HSE06+D3(BJ) predicts that interstitial O near the interface of amorphous HfO2 on monolayer MoS2 (0.1 Å into the monolayer MoS2 from interface 1, bonded to 1 S at charge 0, bonded to 1 H + 1 Hf at charge -2, Fermi level at the VBM of monolayer MoS2, against O2 molecules) (remark: one site in one model; the defect moves or rebonds away from this site; not checked against measurements) has a formation energy of the defect with charge q = -2 of 2.39 eV.
PBEsol on HSE06 geometries predicts that the Sr-Y pair (Sr_Hf–Y_Hf) in ordered Hf₀.₅Zr₀.₅O₂ [Pc, No. 7] (polar orthorhombic phase, Hf and Zr in alternate (001) planes, charge 0, spin 1/2, about C1 symmetry, nucleus: Zr with 7 O at 2.08 to 2.30 Å, 2.11 Å from the atom with the most spin) (remark: a lower, rearranged state exists; the isotropic part is numerically unsure by about 3 MHz; the isotropic part lacks core polarization) has an isotropic ⁹¹Zr HFCC of 8.95 MHz.
HSE06-D3(BJ)//r2SCAN+rVV10 gives the etch step *GaCl2 + *N + HF(g) + H2O(g) → *GaCl2-F + *N-H + H2O(g), where F is shared with Ga (HF splitting its H-F bond over GaCl2 and N, with H2O as the proton's relay) on GaN(0001):Cl (3 Cl per 4 top Ga) (1.05 nm² surface cell) (remark: not checked against measurements; other bonds change too; the polar slab has an unscreened field; the product isn't quite the equation's) a ΔE_r from isolated reactants to desorbed products of 0.57 eV, a reaction energy from the separated reactants to the adsorbed products, before desorption of -0.41 eV and an energy to desorb the gaseous product of 0.98 eV.
rev-vdW-DF2 gives an ordered monolayer of the phosphonic acid C11H26NO3P (R-PO(OH)2 → RPO3H* + ½ H2, R = 11-aminoundecyl) on bare Ni(111) (3.85 molecules per nm², 1 per cell) (remark: not checked against measurements; uncertain by about 0.2 μB) a m_spin(coated FM slab) − m_spin(uncoated FM slab) of 0.2 μB per molecule.
HSE predicts that Ir replacing Zr (Ir_Zr) in baddeleyite (zirconium oxide) (charge +2, spin 3/2, about C1 symmetry, nucleus: Zr with 7 O at 2.03 to 2.42 Å, 3.4 Å from the atom with the most spin) (remark: hardly checked against measurements for such a metal; the isotropic part lacks core polarization) has an anisotropic component (A∥ − A_iso)/2 of the ⁹¹Zr hyperfine tensor of -0.76 MHz.
B3LYP-D4/C-PCM with no outer waters predicts that [TaO(C₆H₅O₃)(OH)₃]- in aqueous media (distorted octahedral, singlet, ligand bound by 1 carbonyl O and 1 phenolic O; ligand, in any protonation state: maltolate) has a harmonic wavenumber of the highest-frequency mode of 3822 cm^-1.
detailed balance with unit sticking on RPBE//rev-vdW-DF2 predicts that atomic fluorine adsorbed on iridium (100) (remark: the same calculation in rev-vdW-DF2 missed its lab check on binding energies) has a log10 of the desorption rate constant in s⁻¹ at 200 °C of -20.7, a log10 of the desorption rate constant in s⁻¹ at 300 °C of -14.6 and a log10 of the desorption rate constant in s⁻¹ at 400 °C of -10.3.
r²SCAN gives an In atom (with a share of the trapped electrons; neighbours O at 2.19, 2.19, 2.20 and 2.23 Å; nearest metal In at 2.77 Å; 4.04 Å from the defect) at interstitial H (charge -1; as a hydroxyl; nearest metals Ga at 2.4 Å, In at 2.7 Å, In at 2.8 Å, Ga at 2.8 Å and In at 3.0 Å) in amorphous indium-gallium oxide (2:1 In:Ga) (remark: a learned potential made the glass; it may ionize in a larger cell; metals trap two of the electrons, and in HSE06 such forms are almost never as stable as charge +1) an additional s electron count in the atom's sphere compared with its defect-free value of 0.14.
LDA gives Ca-Hf co-doped wurtzite AlN with 16.7% Ca and 16.7% Hf on the cation sites (film orientation (0001), biaxial strain +1%, one Al₃₂Ca₈Hf₈N₄₈ SQS, switching path: uniform, via layered hexagonal) (remark: not checked against measurements) a polarization reversal barrier of 211.0 meV per formula unit, an energy offset of the reversed-polarization state from the starting state, without dopant migration of -16.9 meV per formula unit and a spontaneous polarization P_s (half the switched charge along c) of 105.9 μC/cm².
PBE0-D3(BJ)//ωB97X-D3(BJ) predicts that the gas-phase dissociative ionization e⁻ + GaCl2(hfac) → GaCl2 + hfac⁺ (rearranged) + 2 e⁻ (hfac: hexafluoroacetylacetonato) (remark: not checked against measurements) has a thermochemical threshold at 0 K of 14.34 eV.
RPBE//r2SCAN+rVV10 gives the ligand transfer F* + Sn(acac)2 → acac* + SnF(acac), which hands acac to a top Al atom (originally bonded to 2 O and 2 F) on fluorinated α-Al2O3(0001), with 10.2 F per nm² (1.37 nm² cell) (remark: not checked against measurements; the starting site has a lower form) a most strongly bound state energy found, relative to the isolated reactants of -1.52 eV and a reaction energy from the most stable bound state found to the separated products of 0.53 eV.
r2SCAN+rVV10 gives an orthorhombic (Pca2_1) Hf₀.₅Zr₀.₅O₂(001) ferroelectric capacitor with W(110) electrodes at zero bias (thickness 8 cation planes, ordered alloy, bcc W electrodes strained onto the film, abrupt single-domain, P with respect to cubic fluorite, polarized bottom→top, an extra O atom sitting between cation planes 3 and 4 counted from the bottom, one per 79 Å², no net cell charge, planes counted from the interface the polarization points away from) (remark: not checked against measurements) an average cation charge from Bader analysis in cation layer 7 of 2.66 e and an average cation charge from Bader analysis in cation layer 8 of 2.28 e.
G0W0@ωB97X-D3(BJ)//ωB97X-D3(BJ) gives gaseous GeMe2(tBu) (name: (tert-butyl)dimethylgermanium) (remark: not checked against measurements) a binding energy of occupied level 13, counted from the highest, with levels of like energy grouped of 16.2 eV, a binding energy of occupied level 14, counted from the highest, with levels of like energy grouped of 18.3 eV, a binding energy of occupied level 15, counted from the highest, with levels of like energy grouped of 22.1 eV, a binding energy of occupied level 16, counted from the highest, with levels of like energy grouped of 22.5 eV and a binding energy of occupied level 17, counted from the highest, with levels of like energy grouped of 25.2 eV.
B3LYP-D4/C-PCM predicts that the first transition state in the aqueous cleavage of the Si-C bond of Si(OH)2F-CH3 (a cluster model of a low-k organosilicate) by F⁻ with NH4⁺ (3 further explicit waters, etchant at 1 mol/L, its parts already together, associative path; at this point: Si-F forms) has a Si–C_LG distance (LG: leaving group) of 1.858 Å, an imaginary frequency magnitude of 146 cm^-1, an interatomic distance r(Si-F) for the developing bond of 2.266 Å and an angle between the forming bond and the leaving-group bond of 84 degrees.
r²SCAN predicts that the lithium fluoride(211) surface [Fm-3m, No. 225] (slab thickness 15.5 Å, 1×1 surface unit cell, geometry optimized, interplanar distance at the cut 0.81 Å, mixed Li/F termination on both faces, F at depth 0.22 Å from the uppermost atom) (remark: the clean faces are a reconstruction, which may need heat to form) has a z − z_bulk (z along the outward surface normal) of 0.20 Å, a lateral atomic relaxation from the bulk-truncated position of 0.16 Å, a q_Bader of -0.91 e and a nearest F–Li separation of 1.785 Å.
LC-ωPBE-D3(BJ)/SMD//B3LYP-D4 with no outer waters gives the aqueous conversion of [Hf(C2H4NO2)(OH)2(H2O)3]⁺ (pentagonal bipyramidal, singlet, ligand bound by 1 amine N and 1 carboxyl O) to [Hf(C2H5NO2)(OH)3(H2O)]⁺ (octahedral, singlet, ligand bound by 2 carboxyl O, protonated at amine N) (balanced by liquid water; ligand, in any protonation state: glycinate) (remark: not checked against measurements) a ΔG⦵ at 25 °C of 2.4 kJ/mol.
r²SCAN gives ZnTe (space group F-43m) doped with 5.6×10²⁰ cm⁻³ Cu occupying 3.12% of the Zn sublattice (neutral dopants in a periodic supercell, lattice constants fixed at the undoped r2SCAN+rVV10 values, without SOC) (remark: not checked against measurements) a Fermi energy measured down from the top of the valence band in the dopant-free host with as many holes and a uniform neutralizing background of 0.160 eV.
HSE06+D3(BJ) predicts that a near-interface O dangling-bond defect (O bonded to two Hf) with additional H in a-HfO₂/monolayer WS₂ (z = 1.2 Å into amorphous HfO₂, with z = 0 at interface 2) (remark: one site in one model) has a net magnetic moment (spin only) in charge state 0 of 0.00 μ_B.
LAK on r2SCAN geometries gives an H atom (neighbours In at 1.83 Å (which has 5 O), In at 2.05 Å (5 O); nearest O at 2.61 and 2.72 Å) at an O vacancy holding two H (charge 0; as two H on metals; the missing O was bonded to 4 In; nearest metals In at 2.2 Å, In at 2.3 Å, In at 2.4 Å, In at 2.8 Å and Zn at 3.0 Å) in amorphous In-Ga-Zn oxide (In:Ga:Zn = 2:1:3) (remark: such values missed their lab check, which had only other elements; a learned potential made the glass) a nuclear quadrupole coupling constant C_Q of ²H of 0.063 MHz and an EFG tensor asymmetry of 0.06.
LAK on r2SCAN geometries gives an O atom (bonded to 2 Ga and 1 Zn; to 2 Ga and 2 Zn without the defect; 2.86 Å from the defect) at an O vacancy holding two H (charge 0; as two H on metals; the missing O was bonded to 2 Ga and 1 Zn; nearest metals Ga at 1.7 Å, Ga at 2.9 Å, Ga at 3.1 Å, Zn at 3.6 Å and Ga at 3.7 Å) in amorphous Ga-Zn oxide (Ga:Zn = 1:1) (remark: such values missed their lab check; a learned potential made the glass; includes a lasting rearrangement of the glass) a nuclear quadrupole coupling constant C_Q of ¹⁷O of -2.63 MHz.
HSE gives a near-interface Si dangling bond (three Si–C back bonds) in model 3 of polar-face 4H-SiC/SiO₂ after Cl addition (0.7 Å into the 4H-SiC from its (0001) silicon-face interface with SiO₂ (interface 1)) (remark: one site in one model; the site was built around H, so may be tight; a lower structure may be missing; its depth differs with its charge; not checked against measurements) a Cl binding energy at fixed charge state q = 0 (free-atom reference, positive = bound) of 4.37 eV, a binding energy of Cl relative to the gas-phase atom (Fermi energy at the valence-band maximum of 4H-SiC, positive if favourable) of 2.83 eV, a chlorine binding energy referenced to the isolated atom (Fermi energy at the center of the 4H-SiC bandgap, positive if favorable) of 4.37 eV and an energy gain on capture of a neutral Cl atom from vacuum (Fermi level at the 4H-SiC conduction-band minimum, positive if exothermic) of 4.07 eV.
ωB97X-D3(BJ) predicts that gaseous CuF(hfac)⁺ (triplet, cation of: fluoro(hexafluoroacetylacetonato)copper) (remark: a ground state's spin is unsure) has a net atomic charge of copper in the Hirshfeld scheme of 0.82 e, a Hirshfeld charge of the monatomic F ligand on the Cu center of -0.33 e, a Hirshfeld charge on the hexafluoroacetylacetonato ligand of 0.51 e, a net Hirshfeld spin population at the Cu site of 0.75, a Hirshfeld spin on the terminal F bound directly to the central Cu of 0.19 and a Hirshfeld spin population on the hfac ligand of 1.06.
r2SCAN molecular dynamics gives one impact of a neutral 25 eV Ar atom on α-cristobalite SiO2(101) with 2.4 OSiMe3 and 2.4 OH per nm² (incident along the normal, on a line that passes 1.79 Å from H 0.4 Å above the top and 1.19 Å from H 0.1 Å below the top, slab at 0 K, depths below the host's highest atom, negative above it) (remark: one trajectory, not a mean) a projectile depth d(t = 368.7 fs) of -3.06 Å.
TASK on r2SCAN+rVV10 geometries gives the 2H polytype of MoSe₂ (P63/mmc) with fluorine replacing 6.25% of the selenium (2.0×10²¹ dopant atoms per cm³) (bulk layered crystal, periodic neutral dopants, undoped r2SCAN+rVV10 lattice, site symmetry m, no SOC) (remark: not checked against measurements; another form is close in energy, and other methods may prefer it; one dopant per cell can't show mixed charge states) a number of free charge carriers in the host bands per impurity atom of 0.00.